Calculations on a (11-20)-oriented surface of CaAl2PbSi (calcium aluminum lead silicide) [P3m1, no. 156] (6.5 Å film) with revPBE (remark: doubtful: it includes the strain energy of another functional's geometry) yield a surface energy of 0.5 J/m².